Calculated properties

low-pressure BMg3N3, +0.5% (11-20) biaxial strain / PBEsol / lowest q = 0 optical phonon frequency ν_opt (minus sign if imaginary) 51.45 cm-1
N2TeZr2 (space group P63/mmc, No. 194), at 10 GPa / r2SCAN / lattice constant a 3.636 Å / unit cell dimension c 13.75 Å / crystallographic density Dx 7.132 g cm⁻³ / average distance from each atom to its closest neighbor 2.312 Å / smallest first-neighbour distance of tellurium 3.014 Å / distance from Te to its farthest first-shell neighbor 3.636 Å
Al3As2InN2 (space group P3m1, No. 156), +2.4% shear, axes [1-100] and [11-20] / SOGGA / density of states within about 0.2 eV of the Fermi energy 0.098 states/eV per atom / elastic strain energy 1.150 meV atom⁻¹ / σ_shear 0.810 GPa
CuGaCl4 (space group I-4) / MACE-MPA-0 (machine-learned potential) / heat of formation -1.05 eV per atom
Zn3HgW2O8 (space group P1) / HSE06 / calculated minimum direct energy gap 2.030 eV
GeSiTa2 (space group Cmmm, No. 65) / PET-OMat-S (machine-learned potential) (remark: without LO-TO splitting) / highest Γ-point phonon frequency 381 cm-1
Ag2CdGeSe3Te (space group Cm, No. 8), +1.6% (010) biaxial strain / PET-OMat-S (machine-learned potential) / elastic strain energy 3.018 meV atom⁻¹ / average in-plane normal stress (+ tensile, − compressive) 1.040 GPa
Al2BGaN4 (space group R3m, No. 160) / PBEsol / electron effective mass 0.40 m_e